DFT results

1. monoclinic ZnWO4, +2% strain along [001], no Poisson relaxation: vdW-DF2 (remark: doubtful: the k-points may have missed a band edge, or a crossing of bands) theoretical VBM–CBM gap 2.95 eV
2. orthorhombic ordered K0.5Na0.5TaO3 (space group Amm2), at 5 GPa: optB88-vdW theoretical VBM–CBM gap 2.19 eV